Simulation summary

When the Mg-In-Bi compound Mg2InBi (Pmmn, No. 59) is calculated with DFT-LDA (remark: doubtful: it includes the strain energy of another functional's geometry), the formation energy from the elements is -0.11 eV per atom.
When orthorhombic Ba2SiO4 is calculated with MACE-MPA-0 (machine-learned potential), the formation energy from the elements is -3.11 eV per atom. As measured, Ba2SiO4 (Pnma) has a formation enthalpy of -544.8 kcal/mol, or -3.375 eV/atom.
When tantalum tungsten carbide (Ta2WC3) (I4/mmm, No. 139) is calculated with TM (remark: doubtful: it includes the strain energy of another functional's geometry), the formation energy from the elements is -0.40 eV per atom.
We ran HSE on Al8SiCN4S2 (Amm2, No. 38) (remark: doubtful: it includes the strain energy of another functional's geometry) and found that its formation energy from the elements is -0.76 eV per atom.